1. alpha-quartz germanium oxide, yttrium-vacancy pair (Y_Ge–Vac_O), charge 0, spin 1/2, about C1 symmetry, nucleus: O with 2 Ge at 1.75 to 1.77 Å, 1.77 Å from the atom with the most spin: r²SCAN on HSE06 geometries (remark: this charge is never the stable one; in a test radical the isotropic part was over 25% off the all-electron value) isotropic ¹⁷O hyperfine coupling a -24.9 MHz, axial ¹⁷O hyperfine coupling b (A∥ = a + 2b) -15.7 MHz
2. MgO (Fm-3m), Ti on Mg's site next to interstitial H, charge -1, spin 1, about C3v symmetry, nucleus: Ti with 1 H at 1.69 Å and 6 O at 2.23 to 2.25 Å, part of the defect and with the most spin: DD-PBE0 on HSE06 geometries (remark: not checked against measurements) quadrupole coupling eQVzz/h of ⁴⁷Ti -7.10 MHz
3. aluminium (Al) (Fm-3m), Ti dissolved: optB86b-vdW on r²SCAN geometries (remark: the same calculation in r2SCAN missed its lab check on differences between solutes) equilibrium activation energy of diffusion by vacancies, from its most stable site 1.96 eV
4. bare RuO2(110), ordered monolayer of the amine C8H19N (R-NH2 → RNH2*, R = octyl), 3.4 molecules per nm², 2 per cell: BEEF-vdW on rev-vdW-DF2 geometries (remark: not checked against measurements; r2SCAN+rVV10's magnetism here may be an artefact; without spin, though the layer may be magnetic) reaction energy per molecule (from the uncoated surface and the gas, negative if favourable) -1.86 eV